When aluminum-site strontium in ordered Ga<sub>0.75</sub>Al<sub>0.25</sub>P [P-43m, No. 215] (an ordered alloy) is calculated with DFT (r2SCAN) (remark: the spin is unsure), the number of singly occupied orbitals in the 0 charge state is 1, the number of singly occupied orbitals in the -1 charge state is 0.0 and the μ_Sr in the PAW sphere at defect charge state q = 0 is 0.04 μ_B.
We ran DFT (r2SCAN) on calcium-site niobium in fluorite CaF<sub>2</sub> (remark: the spin is unsure) and found that its number of singly occupied orbitals in the +3 charge state is 0.0, its number of singly occupied orbitals in the +2 charge state is 1, its number of singly occupied orbitals in the +1 charge state is 2, its number of singly occupied orbitals in the 0 charge state is 1, its number of singly occupied orbitals in the -1 charge state is 0.0 and its μ_Nb in the PAW sphere at defect charge state q = +2 is 0.82 μ_B.
We ran r2SCAN+rVV10 on magnesium-site antimony in ordered Mg<sub>0.5</sub>Zn<sub>0.5</sub>Se [P-4m2, No. 115] (an ordered alloy) and found that its number of singly occupied orbitals in the +3 charge state is 0.0, its number of singly occupied orbitals in the +2 charge state is 1, its number of singly occupied orbitals in the +1 charge state is 0.0, its number of singly occupied orbitals in the 0 charge state is 1, its number of singly occupied orbitals in the -1 charge state is 0.0 and its μ_Sb in the PAW sphere at defect charge state q = +2 is 0.10 μ_B.
We ran DFT (r2SCAN) on gallium-site zirconium in ordered Ga<sub>0.875</sub>Al<sub>0.125</sub>As [F-43m, No. 216] (an ordered alloy, on the 24g site with 4 As neighbours at a mean 2.46 Å) and found that its number of singly occupied orbitals in the +1 charge state is 0.0, its number of singly occupied orbitals in the 0 charge state is 1 and its μ_Zr in the PAW sphere at defect charge state q = 0 is 0.54 μ_B.